{"formula": "LiPb2B5O10", "sg": "P21/m", "xc": "r2SCAN meta-GGA", "stiffness coefficient c11 [GPa]": 180, "stiffness coefficient c12 [GPa]": 34.0, "stiffness coefficient c13 [GPa]": 31.1, "stiffness coefficient c22 [GPa]": 80.3, "stiffness coefficient c23 [GPa]": 29.3, "stiffness coefficient c33 [GPa]": 106}